{"formula": "RbSrBr3", "sg": "Cmcm", "xc": "diffusion Monte Carlo on cohesion (with LDA's fixed nodes)", "DMC cohesive energy [eV atom⁻¹]": 3.68}
{"formula": "SrY2S4", "sg": "C2/m", "xc": "diffusion Monte Carlo on cohesion (with LDA's fixed nodes)", "DMC cohesive energy [eV atom⁻¹]": 5.70}
{"formula": "Mg2Be2ON2", "sg": "R-3m", "xc": "diffusion Monte Carlo on cohesion (with LDA's fixed nodes)", "DMC cohesive energy [eV atom⁻¹]": 4.92}
{"formula": "MgB2C2", "sg": "Cmce", "xc": "diffusion Monte Carlo on cohesion (with LDA's fixed nodes)", "DMC cohesive energy [eV atom⁻¹]": 5.99}
{"formula": "1T-Sc2CCl2", "xc": "diffusion Monte Carlo on cohesion (with LDA's fixed nodes)", "DMC cohesive energy [eV atom⁻¹]": 5.34}
{"formula": "Mg3NF3", "sg": "Pm-3m", "xc": "diffusion Monte Carlo on cohesion (with LDA's fixed nodes)", "DMC cohesive energy [eV atom⁻¹]": 4.55}
{"formula": "Al2SiO5", "sg": "Pnnm", "xc": "diffusion Monte Carlo on cohesion (with LDA's fixed nodes)", "DMC cohesive energy [eV atom⁻¹]": 6.47}
{"formula": "Be4P2S", "sg": "I-4m2", "xc": "diffusion Monte Carlo on cohesion (with LDA's fixed nodes)", "DMC cohesive energy [eV atom⁻¹]": 3.86}
{"formula": "LiBe3BO5", "sg": "P21", "xc": "diffusion Monte Carlo on cohesion (with LDA's fixed nodes)", "DMC cohesive energy [eV atom⁻¹]": 6.00}
{"formula": "SbO(AsO4)", "sg": "C2/c", "xc": "diffusion Monte Carlo on cohesion (with LDA's fixed nodes)", "DMC cohesive energy [eV atom⁻¹]": 4.30}
{"formula": "silicon diselenide (SiSe2)", "sg": "Ibam", "experiment": "SiSe2 (phase not stated): cohesive energy 3.61 eV per atom (heats of formation)", "xc": "diffusion Monte Carlo on cohesion (with LDA's fixed nodes)", "DMC cohesive energy [eV atom⁻¹]": 3.80}
{"formula": "zirconium fluoride (ZrF4)", "sg": "P21/c", "experiment": "ZrF4 (C2/c): cohesive energy 5.85 eV per atom (heats of formation)", "xc": "diffusion Monte Carlo on cohesion (with LDA's fixed nodes)", "DMC cohesive energy [eV atom⁻¹]": 5.99}